Calculated properties

Within HISS, Ru on Zr's site in monoclinic ZrO2 (P21/c) (net spin 0 μB at charge -2 and 1 μB at charge -3) (remark: a lower electronic state was found; one charge is never the lowest (negative U); one vibration describes it poorly; the host also self-traps holes; such values missed their lab check) is found to have an emission width at 0 K (hole capture at charge -3) of 0.44 eV.

Within HSE, Ba on Mg's site in MgO (Fm-3m) is found to have a distance from the Ba atom to its nearest neighbour, O (charge +1) of 2.25 Å, a displacement of the Ba atom from the lattice site (charge +1) of 0.01 Å, a distance from the Ba atom to its nearest neighbour, O (charge 0) of 2.36 Å and a displacement of the Ba atom from the lattice site (charge 0) of 0.00 Å.

Within rev-vdW-DF2, SiH3SiH2 adsorbed on Mo(110) precovered with 10.7 O per nm² (1.12 nm² cell) (remark: this method missed its lab check on clean surfaces; the layer rearranges into a higher form than its reference, and a lower one may exist; an adsorbed state may be short-lived; the layer has a lower arrangement that the search missed) is found to have a formation energy (against SiH4(g) and H2(g)) of -1.58 eV and a change in adsorption energy from the clean surface (positive if weaker) of 0.67 eV.

Within PBE0-D3(BJ), gaseous [Ga(NCO)3]2 is found to have a dipole moment of 0.84 D, a HOMO energy of -9.05 eV, a calculated HOMO-LUMO gap of 6.76 eV, a zero-point energy of 218.5 kJ/mol, a standard entropy at 298 K of 688 J/(mol K) and a harmonic wavenumber of the strongest infrared band of 2346 cm-1.

A hydroxyl's O at interstitial H (charge +1) in In-Ga-Zn oxide (amorphous, 2:1:3 metal atomic ratio) was studied in HSE06 on r2SCAN geometries (remark: such values missed their lab check; a learned potential made the glass; some sites include a lasting rearrangement of the glass), where its size of the quadrupole coupling C_Q of ¹⁷O (mean over 8 sites) equals 4.83 MHz, its size of the quadrupole coupling C_Q of ¹⁷O (lowest of 8 sites) equals 2.97 MHz, its size of the quadrupole coupling C_Q of ¹⁷O (highest of 8 sites) equals 6.25 MHz and its scatter (1σ) of the size of the quadrupole coupling C_Q of ¹⁷O (over 8 sites) equals 1.04 MHz.

ethanol on the clean Rh(111) surface (coverage 1.01 per nm², intact) was studied in r2SCAN+rVV10, where its shortest bond from adsorbate O to surface Rh equals 2.23 Å, its largest change in C-O bond length on adsorption equals 0.027 Å, its largest change in C-H bond length on adsorption equals 0.012 Å and its largest change in O-H bond length on adsorption equals 0.010 Å.

aqueous [SeO4]²⁻ (tetrahedral, singlet) was studied in B3LYP-D4/C-PCM with no outer waters, where its zero-point energy equals 29.2 kJ/mol, its harmonic wavenumber of the symmetric stretch of the bonds to Se equals 792 cm-1 and its coordination number of Se equals 4.

Within rev-vdW-DF2, F2 on the bare (001) surface of TiSi2 in the C54 structure (coverage 0.64 per nm², reacted: split into 2 × F (on Ti), 1 F-F bond opened) (remark: not checked against measurements; the thin slab distorts; the surface is metastable, as it has a lower form) is found to have a reactive adsorption energy from the gas (negative if exothermic) of -9.31 eV.

Within r2SCAN-D4//ωB97X-D3(BJ), the gas-phase dissociative electron attachment e⁻ + SO2Br2 → SO2Br⁻ + Br (remark: not checked against measurements) is found to have a thermochemical threshold energy at 0 K of -2.12 eV.

Within harmonic transition-state theory on rev-vdW-DF2, the reaction CN* → C* + N* on N-terminated ε-TaN(10-11) (remark: this method missed its lab check on barriers) is found to have a log10 of the forward rate constant in s⁻¹ (200 °C) of -10.5, a log10 of the forward rate constant in s⁻¹ (300 °C) of -6.4, a log10 of the forward rate constant in s⁻¹ (400 °C) of -3.5 and a log10 of the backward rate constant in s⁻¹ (300 °C, per site at unit coverages) of -5.1.

The reaction RuCpEt(CO)2 → Ru(C5H5)Et(CO)* + CO* (RuCpEt(CO)2 = dicarbonyl(cyclopentadienyl)(ethyl)ruthenium) at a full inhibitor layer of acetic acid (bound by AcOH → C2H3O2* + ½ H2; 7.6 per nm²) on bare Ru(0001) (1.57 nm² cell) was studied in optB88-vdW//r2SCAN+rVV10 (remark: not checked against measurements; a surface atom is drawn up, over an unknown barrier; the top may be a constrained point on the way into the layer), where its transition-state energy (relative to the separated reactants) equals 4.38 eV and its shift of the transition-state energy by the inhibitor (inhibited less uninhibited surface, each at its best site) equals 6.94 eV.

Within r2SCAN+rVV10, Sc substituting for Al at the coincidence interface of Al3Sc(111) with two sheets of graphene (substituting for Al 0.6 Å from the interface plane, one antisite atom per 0.87 nm², matched at 3:16 surface cells, rotated by 30°, graphene strained by 1.8% and 1.8%) (remark: not checked against measurements; an idealized interface, with no sites tried inside the graphene; the antisite atom relaxes over 1 Å off that site) is found to have a segregation energy from a substitutional site in bulk Al3Sc (negative if bound) of -1.20 eV.